First-principles data

compound	case	theory	remark	phonon heat conductivity at a temperature of 200 K [W/m·K]	phonon heat conductivity at a temperature of 400 K [W/m·K]	phonon heat conductivity at a temperature of 600 K [W/m·K]
β-SiC	C-site Pt, neutral point defects, number density 1·10²⁰ cm⁻³	r²SCAN + T-matrix and Boltzmann transport	this method missed its lab check	174	128	99.9